DFT results

tetragonal lanthanum copper oxyselenide in P4/nmm, uniaxial strain ε = +1% along [100] by DFT-PBEsol (remark: without LO-TO splitting) => highest zone-center phonon 433 cm-1
trigonal MoBaP<sub>2</sub>O<sub>8</sub> in P-3m1 by PET-OMat-S (machine-learned potential) (remark: without LO-TO splitting) => highest zone-center phonon 1134 cm-1